Compound; System; Functional; Remark; net Nb loading per cycle at T = 100 °C [atoms/nm²]; net Si loading per cycle at T = 100 °C [atoms/nm²]
thermal AB-cycle ALD of NbSi₂ (A = NbCl₅, B = Si₃H₈) on Si-terminated NbSi₂(101̄2); doses: 10 Pa for 2 s then 100 Pa for 10 s, with 5 s purges; a mean-field microkinetic model on RPBE//rev-vdW-DF2 (worse than guessing on published processes); "this model missed its lab check; some by-products' volatility is assumed; saturation is unsure, as dense layers rebuild the surface; no growth of NbSi2; that may be false, as this functional puts deposition too far uphill"; 0.00; 0.00